DFT results

1. scandium trialuminide (Al3Sc) (Pm-3m, cubic), L12 structure, under a constant hydrostatic tension of 2 GPa, in tension along [100], other stresses relaxed, stress and strain counted from the hydrostatic state: DFT (r2SCAN) (remark: past the first instability in r2SCAN) min. Al-Al distance at max. stress (neighbors defined at zero strain) 2.82 Å, d_max(Al–Al) at peak stress over the neighbour pairs of the undeformed lattice 3.30 Å, smallest aluminum–scandium separation at maximum stress between atoms that were neighbours at zero strain 2.82 Å, largest separation of initially neighbouring aluminum and scandium atoms at the highest stress reached 3.30 Å
2. V2AlC (P63/mmc), MAX-phase structure, in shear on (10-10) along [-12-10], other stresses relaxed: DFT (r2SCAN) min. Al-Al distance at max. stress (neighbors defined at zero strain) 2.73 Å, d_max(Al–Al) at peak stress over the neighbour pairs of the undeformed lattice 3.30 Å, smallest vanadium–carbon separation at maximum stress between atoms that were neighbours at zero strain 1.92 Å, largest separation of initially neighbouring vanadium and carbon atoms at the highest stress reached 2.14 Å, smallest vanadium–aluminum separation at maximum stress between atoms that were neighbours at zero strain 2.71 Å, largest separation of initially neighbouring vanadium and aluminum atoms at the highest stress reached 2.78 Å
3. tantalum trialuminide (TaAl3) (I4/mmm, tetragonal), (101)-oriented surface, D022 structure, 17.5 Å slab, relaxed in the 1×1 cell, cut between atomic planes 0.87 Å apart, with Al outermost on both sides, on one of the slab's two faces, for the outermost Al atom: DFT (r2SCAN) (remark: r2SCAN probably overstates the clean faces' magnetism) shortest aluminum–aluminum separation, lesser of 2 distinct values 2.644 Å, shortest aluminum–aluminum separation, upper of 2 distinct values 2.712 Å, lower of the 2 distinct atomic magnetic moments 0.02 μ_B, local magnetic moment, greater of 2 distinct values 0.09 μ_B